Within r²SCAN, cubic intermetallic CaYCdIn (space group F-43m, no. 216) is found to have a theoretical density of 5.49 g cm⁻³, an energy relative to competing phases of -2 meV per atom, a cohesive energy of 2.93 eV per atom and an electronic density of states at the Fermi level N(EF) of 0.43 per eV per atom.
Within r²SCAN, tetragonal magnesium germanium diphosphide (MgGeP2) (space group I-42d, no. 122) is found to have a theoretical density of 2.98 g cm⁻³ and an energy relative to competing phases of -4 meV per atom. As measured, MgGeP2 (sphalerite, F-43m) has a density of 2.92 g/cm³ (298 K, X-ray).
rhombohedral ordered Mg0.8Hg0.2O (space group R-3m, no. 166) was studied in r²SCAN, where its theoretical density equals 5.86 g cm⁻³ and its cohesive energy equals 4.59 eV per atom.
hexagonal sodium palladium thallium boride (NaPd6TlB2) (space group P6/mmm, no. 191) was studied in r²SCAN, where its theoretical density equals 9.90 g cm⁻³, its energy relative to competing phases equals -10 meV per atom, its cohesive energy equals 4.34 eV per atom and its electronic density of states at the Fermi level N(EF) equals 0.20 per eV per atom.
cubic protactinium iridium antimonide (Pa3Ir3Sb4) (space group I-43d, no. 220) was studied in r²SCAN+rVV10, where its theoretical density equals 13.15 g cm⁻³, its energy relative to competing phases equals -161 meV per atom and its cohesive energy equals 6.35 eV per atom.
Within r²SCAN, Ca2AlVO6 (space group R-3) is found to have a theoretical density of 4.11 g cm⁻³, an energy relative to competing phases of 50 meV per atom and a cohesive energy of 6.06 eV per atom.
Within r²SCAN+rVV10, HgPb5Bi2 (space group I4/mmm) is found to have a theoretical density of 11.42 g cm⁻³, a cohesive energy of 2.62 eV per atom and an electronic density of states at the Fermi level N(EF) of 0.467 per eV per atom.
Within r²SCAN+rVV10, tetragonal iron gallium arsenide (FeGa3As4) (space group P-4m2, no. 115) is found to have a theoretical density of 5.29 g cm⁻³, an energy relative to competing phases of 101 meV per atom and a cohesive energy of 3.55 eV per atom.
Within r²SCAN, Y2Ti3O9 (space group P21/m) is found to have a theoretical density of 4.65 g cm⁻³, an energy relative to competing phases of 22 meV per atom and a cohesive energy of 6.98 eV per atom.
CuTe2 (space group Pnnm) was studied in r²SCAN+rVV10, where its theoretical density equals 7.18 g cm⁻³, its energy relative to competing phases equals 24 meV per atom, its cohesive energy equals 3.07 eV per atom and its electronic density of states at the Fermi level N(EF) equals 0.50 per eV per atom.
LiSb3O4Br2 (space group P1) was studied in r²SCAN, where its theoretical density equals 5.29 g cm⁻³, its energy relative to competing phases equals 24 meV per atom and its cohesive energy equals 3.68 eV per atom.
Within r²SCAN, trigonal neodymium uranium oxide (Nd2UO6) (space group P-3m1, no. 164) is found to have a theoretical density of 8.27 g cm⁻³ and an energy relative to competing phases of -53 meV per atom.
Within r²SCAN, monoclinic lithium titanium silicide (LiTi4Si4) (space group Pm, no. 6) is found to have a theoretical density of 3.91 g cm⁻³, an energy relative to competing phases of 217 meV per atom, a cohesive energy of 4.83 eV per atom and an electronic density of states at the Fermi level N(EF) of 0.55 per eV per atom.
monoclinic LaGe2O5F (space group Cm, no. 8) was studied in r²SCAN, where its theoretical density equals 5.63 g cm⁻³, its energy relative to competing phases equals 48 meV per atom and its cohesive energy equals 5.55 eV per atom.
trigonal thorium(II) chloride (ThCl2) (space group P-3m1, no. 164) was studied in r²SCAN+rVV10, where its theoretical density equals 6.49 g cm⁻³, its energy relative to competing phases equals 35 meV per atom, its cohesive energy equals 5.11 eV per atom and its electronic density of states at the Fermi level N(EF) equals 0.43 per eV per atom.
Within r²SCAN, hexagonal zirconium nickel phosphide (Zr2Ni12P7) (space group P-6, no. 174) is found to have a theoretical density of 7.42 g cm⁻³, an energy relative to competing phases of 1 meV per atom, a cohesive energy of 5.11 eV per atom and an electronic density of states at the Fermi level N(EF) of 0.35 per eV per atom.
antifluorite dipotassium monoxide was studied in r²SCAN+rVV10, where its theoretical density equals 2.48 g cm⁻³, its energy relative to competing phases equals -214 meV per atom and its cohesive energy equals 2.78 eV per atom. In the lab, K2O (Fm-3m) shows a density of 2.3 g/cm³ (298 K) and a cohesive energy of 189.2 kcal/mol, or 2.735 eV per atom (atomization energy per formula unit).
Within r²SCAN+rVV10, monoclinic lithium indium iodide (LiInI) (space group C2/m, no. 12) is found to have a theoretical density of 4.80 g cm⁻³, a cohesive energy of 2.72 eV per atom and an electronic density of states at the Fermi level N(EF) of 0.188 per eV per atom.
tetragonal intermetallic RhHg2 (space group I4/mmm, no. 139) was studied in r²SCAN, where its theoretical density equals 14.83 g cm⁻³, its energy relative to competing phases equals 202 meV per atom, its cohesive energy equals 1.98 eV per atom and its electronic density of states at the Fermi level N(EF) equals 0.37 per eV per atom.
cubic sodium lithium phosphide (Na2LiP) (space group F-43m, no. 216) was studied in r²SCAN, where its theoretical density equals 1.94 g cm⁻³ and its cohesive energy equals 2.28 eV per atom.
Within r²SCAN+rVV10, triclinic ordered Cs2Te0.5S2.5 (space group P1, no. 1) is found to have a theoretical density of 3.94 g cm⁻³, an energy relative to competing phases of 1 meV per atom and a cohesive energy of 3.13 eV per atom.
scheelite lutetium lithium fluoride was studied in r²SCAN, where its theoretical density equals 6.24 g cm⁻³, its energy relative to competing phases equals -23 meV per atom and its cohesive energy equals 5.58 eV per atom. Experiment gives LiLuF4 (I41/a) a density of 6.19 g/cm³ (scheelite, single crystal).
Within r²SCAN, β-hafnium fluoride is found to have a theoretical density of 7.02 g cm⁻³, an energy relative to competing phases of 6 meV per atom and a cohesive energy of 6.05 eV per atom. In the lab, it shows a density of 7.13 g/cm³ (monoclinic) and a cohesive energy of 5.97 eV per atom (heats of formation).
rhombohedral sodium strontium tantalum oxide (NaSr3TaO6) (space group R-3c, no. 167) was studied in r²SCAN, where its theoretical density equals 5.83 g cm⁻³, its energy relative to competing phases equals -42 meV per atom and its cohesive energy equals 5.91 eV per atom.